DFT results

hydroxylated α-Al2O3(0001) surface with 15.3 bridging OH groups per nm², Ru atom (in a molecule with no bond to the surface; bonded to 10 C) of intact adsorbed (2,4-dimethylpentadienyl)(ethylcyclopentadienyl)ruthenium, adsorption density 0.73 nm⁻²; r²SCAN+rVV10; smallest bonded Ru–C distance: 2.15 angstrom; longest Ru–C bond length: 2.23 angstrom; vertical offset Δz from the highest non-H atom of the pre-adsorption surface: 3.8 angstrom